Simulation summary

Compound & Space group & System & Functional & Remark & Conduction band minimum below the vacuum level [eV] \\
\hline
BiSbSeTe$_2$ & Pm & isolated sheet, 2 ML & HSE06@PBE & doubtful & 4.2 \\